Calculated properties

F_i defect in amorphous In-Ga-Zn oxide, cation ratio In:Ga:Zn = 4:2:3 was studied in DFT (r2SCAN) (remark: a learned potential made the glass; not checked against measurements; a lower hop is often missed; one hop doesn't show how mobile it is), where its site-to-site standard deviation of the lowest single-hop migration barrier of F in charge state -1 equals 0.57 eV.
Within DD-PBE0, an O vacancy in amorphous SnO2 (remark: a learned potential made the glass; not checked against measurements) is found to have a site-to-site spread (SD) of the lowest single-jump vacancy barrier, q = +2 of 0.43 eV.